DFT results

trigonal Ge₂Sn (112̄0) [P3̄m1] (6.4 Å film, hydrogen-capped) was studied in PBE, where its nucleus-to-nucleus film thickness excluding hydrogen atoms equals 4.319 Å and its d_min (non-H atoms only) equals 2.474 Å.
tetragonal Ba₃Sc₂O₆ [I4/mmm] was studied in PBEsol, where its unit-cell parameter a equals 4.121 Å, its c-axis lattice parameter equals 21.17 Å, its ρ equals 5.524 g/cm3, its avg. NN distance rNN equals 2.195 Å and its separation of the closest pair of atoms equals 1.948 Å.
Within r2SCAN, CuAu-type NaBi is found to have a D(E) averaged from about 0.2 eV below to about 0.2 eV above EF of 0.333 states/eV per atom and an average vF of 11.57 10⁵ m/s.
orthorhombic In₃P₂As [Imm2] was studied in PET-OMat-S (machine-learned potential) (remark: without LO-TO splitting), where its highest-frequency Γ mode without LO–TO splitting equals 309 cm⁻¹.
Within PBE0@PBE, a sheet of W2SSe3 [P2/m] (2 layers) is found to have an E_vac − E_VBM of 5.29 eV.
A neutral Te-on-Ge antisite defect (Te_Ge) (site 1 of 2) in trigonal ScGe₂SbTe₅ [P3m1] (36-atom cell) was studied in rev-vdW-DF2, where its average outward displacement of the defect's nearest neighbors equals 0.138 Å and its maximum atomic displacement in the host lattice equals 0.171 Å.
Within PET-MAD-S 1.6+D3(BJ) (machine-learned potential), trigonal ordered In₀.₂₅Ga₀.₅Al₀.₂₅Sb [P3m1] is found to have a cell volume per atom of 30.0 Å^3/atom.
The (001) surface of ThGeO4 [I41/a] (11.5 Å film) was studied in r2SCAN+D3(BJ)-ATM, where its E_vac − E_VBM equals 7.03 eV.
S substituting for Se (6-fold site) in a sheet of LiSbSe2 (1 in 16) was studied in PBE, where its conduction band minimum below the vacuum level equals 4.33 eV.
β-GaAlO₃ (100) [C2/m] (17.7 Å film) was studied in PBE+D3(BJ) (remark: doubtful: it includes the strain energy of another functional's geometry), where its surface energy γ equals 0.96 J m⁻².
The (11-20) surface of AlCu [R-3m] (9.6 Å film) was studied in r2SCAN, where its work function equals 4.38 eV.
hexagonal Co₂CuAg [P6̄m2] was studied in PBEsol, where its D(E) averaged from about 0.4 eV below to about 0.4 eV above EF equals 1.072 states/eV per atom, its spin polarisation of the electronic states near the Fermi level equals -68.86 % and its highest spin moment of any atom equals 1.787 Bohr magnetons.